Formula & Case & Functional & Remark & Nearest-neighbour distance d_NN of Sr (neighbour: O), charge 0 [Å] & Displacement of Sr from the lattice site in charge state 0 [Å] & Nearest-neighbour distance d_NN of Sr (neighbour: O), charge -2 [Å] & Displacement of Sr from the lattice site in charge state -2 [Å] \\
\hline
paratellurite (tellurium(IV) oxide) & tellurium-site strontium (SrTe) & HSE & this charge state isn't settled & 2.39 & 0.62 & 2.41 & 0.56 \\